At the GLLB-SC level, Li2GeSe2Te (space group Imm2, no. 44) (biaxially strained by +1.5% in the (001) plane) shows a calculated minimum direct band gap of 2.037 eV.